DFT results

[r²SCAN] NaWSbO6 [R3]: net magnetic moment μ = 0.00 Bohr magnetons per atom
[r2SCAN+rVV10] CuLaGeTe3 [Cmcm, No. 63]: net magnetic moment μ = 0.00 Bohr magnetons per atom
[optB86b-vdW] Si3P2S7 [C2, No. 5]: net magnetic moment μ = 0.00 Bohr magnetons per atom
[r²SCAN] Ba2SrWO6 [Fm-3m]: net magnetic moment μ = 0.00 Bohr magnetons per atom